DFT results

Q: What does DFT-r2SCAN give for orthorhombic CuSeS [No. 31]?
A: The electric field gradient (EFG) V_zz at sulfur nuclei is 17.2 ×10²¹ V/m², the S quadrupolar asymmetry parameter η_Q is 0.07, the magnitude of e²qQ/h at the S site is 28.9 MHz and the highest nuclear quadrupole resonance frequency of sulfur is 14.5 MHz.

Task: estimate the DFT-r2SCAN result for orthorhombic Ru₂BiYO₇ [No. 74].
Answer: electric field gradient (EFG) V_zz at yttrium nuclei -13.9 ×10²¹ V/m², Y quadrupolar asymmetry parameter η_Q 0.10, electric field gradient (EFG) V_zz at bismuth nuclei -10.2 ×10²¹ V/m², Bi quadrupolar asymmetry parameter η_Q 0.77, magnitude of e²qQ/h at the Bi site 104 MHz and highest nuclear quadrupole resonance frequency of bismuth 16.4 MHz

Q: What does r²SCAN+rVV10 give for rhombohedral Pb₂TlNaCl₆ [No. 146]?
A: The electric field gradient (EFG) V_zz at sodium nuclei is 0.156 ×10²¹ V/m², the Na quadrupolar asymmetry parameter η_Q is 0.00, the magnitude of e²qQ/h at the Na site is 0.391 MHz, the highest nuclear quadrupole resonance frequency of sodium is 0.196 MHz, the electric field gradient (EFG) V_zz at thallium nuclei is 6.65 ×10²¹ V/m² and the Tl quadrupolar asymmetry parameter η_Q is 0.00.

Task: estimate the r²SCAN+rVV10 result for orthorhombic C₆H₆N₄NiS₂ [No. 19].
Answer: electric field gradient (EFG) V_zz at nickel nuclei 4.84 ×10²¹ V/m², Ni quadrupolar asymmetry parameter η_Q 0.06, magnitude of e²qQ/h at the Ni site 19.0 MHz and highest nuclear quadrupole resonance frequency of nickel 9.49 MHz

Q: What does r²SCAN+rVV10 give for tetragonal ordered ZnTe₀.₅Se₀.₅ [No. 122]?
A: The electric field gradient (EFG) V_zz at zinc nuclei is -0.55 ×10²¹ V/m², the Zn quadrupolar asymmetry parameter η_Q is 0.49, the magnitude of e²qQ/h at the Zn site is 1.62 MHz, the highest nuclear quadrupole resonance frequency of zinc is 0.465 MHz, the electric field gradient (EFG) V_zz at tellurium nuclei is -2.70 ×10²¹ V/m² and the Te quadrupolar asymmetry parameter η_Q is 0.00.

Task: estimate the DFT-r2SCAN result for rhombohedral TiAuS₂ [No. 166].
Answer: electric field gradient (EFG) V_zz at titanium nuclei -3.42 ×10²¹ V/m², Ti quadrupolar asymmetry parameter η_Q 0.00, magnitude of e²qQ/h at the Ti site 20.4 MHz, highest nuclear quadrupole resonance frequency of titanium 4.38 MHz, electric field gradient (EFG) V_zz at sulfur nuclei 6.78 ×10²¹ V/m² and S quadrupolar asymmetry parameter η_Q 0.00

Q: What does DFT-r2SCAN give for VGe2 [Fddd]?
A: The electric field gradient (EFG) V_zz at vanadium nuclei is -4.69 ×10²¹ V/m², the V quadrupolar asymmetry parameter η_Q is 0.30, the magnitude of e²qQ/h at the V site is 5.90 MHz and the highest nuclear quadrupole resonance frequency of vanadium is 1.25 MHz.

Task: estimate the DFT-r2SCAN result for C15 Fe₂Pr.
Answer: electric field gradient (EFG) V_zz at praseodymium nuclei 0.00 ×10²¹ V/m², electric field gradient (EFG) V_zz at iron nuclei -6.58 ×10²¹ V/m² and Fe quadrupolar asymmetry parameter η_Q 0.00

Task: estimate the DFT-r2SCAN result for hexagonal PdCaTe [No. 194].
Answer: electric field gradient (EFG) V_zz at calcium nuclei 0.24 ×10²¹ V/m², Ca quadrupolar asymmetry parameter η_Q 0.00, magnitude of e²qQ/h at the Ca site 0.234 MHz, highest nuclear quadrupole resonance frequency of calcium 0.050 MHz, electric field gradient (EFG) V_zz at palladium nuclei 12.2 ×10²¹ V/m² and Pd quadrupolar asymmetry parameter η_Q 0.00

Q: What does r²SCAN+rVV10 give for Fr2TlSbBr6 [Fm-3m]?
A: The electric field gradient (EFG) V_zz at francium nuclei is 0.00 ×10²¹ V/m², the electric field gradient (EFG) V_zz at thallium nuclei is 0.00 ×10²¹ V/m², the electric field gradient (EFG) V_zz at antimony nuclei is 0.00 ×10²¹ V/m², the electric field gradient (EFG) V_zz at bromine nuclei is 25.6 ×10²¹ V/m², the Br quadrupolar asymmetry parameter η_Q is 0.00 and the magnitude of e²qQ/h at the Br site is 191 MHz.

Task: estimate the DFT-r2SCAN result for hexagonal NiFe₃Zr₂ [No. 194].
Answer: electric field gradient (EFG) V_zz at nickel nuclei -0.71 ×10²¹ V/m², Ni quadrupolar asymmetry parameter η_Q 0.00, magnitude of e²qQ/h at the Ni site 2.79 MHz and highest nuclear quadrupole resonance frequency of nickel 1.40 MHz

Q: What does DFT-r2SCAN give for hexagonal InZr₄PN₂ [No. 187]?
A: The electric field gradient (EFG) V_zz at nitrogen nuclei is -0.10 ×10²¹ V/m², the N quadrupolar asymmetry parameter η_Q is 0.00, the magnitude of e²qQ/h at the N site is 0.050 MHz and the highest nuclear quadrupole resonance frequency of nitrogen is 0.038 MHz.